{"formula": "monoclinic zirconia", "sg": "#14", "case": "Al substituting for Zr paired with Cl substituting for O, charge +1, spin 1/2, on the O site with 3 Zr at a mean 2.09 Å, about C1 symmetry, nucleus: Zr with 7 O at 2.01 to 2.41 Å, 2.17 Å from the atom with the most spin", "xc": "PBEsol on HSE06 geometries", "remark": "this charge is never the stable one", "CQ(⁹¹Zr) [MHz]": -32.2, "spin density integrated over the atom's Voronoi cell [electrons]": -0.010}
{"formula": "HfZrO4", "sg": "Pc", "case": "Ti on Hf's site next to Y on Hf's site, polar orthorhombic phase, Hf and Zr in alternate (001) planes, charge 0, spin 1/2, about C1 symmetry, nucleus: Zr with 7 O at 2.03 to 2.25 Å, 3.18 Å from the atom with the most spin", "xc": "HSE06", "remark": "not checked against measurements; a lower, rearranged state exists", "CQ(⁹¹Zr) [MHz]": -31.7, "quadrupole asymmetry parameter": 0.72}